Σ17 (410) symmetric tilt CSL boundary about the [001] axis in fcc Cu | RPBE (remark: not checked against measurements) | work of separation (W_sep) 1.94 J m-2
(013) twinning interface in monoclinic HfO2 | GGA-PBEsol (remark: not checked against measurements; a lower structure may exist; the work of separation may be too high; may not be converged; may depend on the cell's size) | work of separation (W_sep) 2.10 J m-2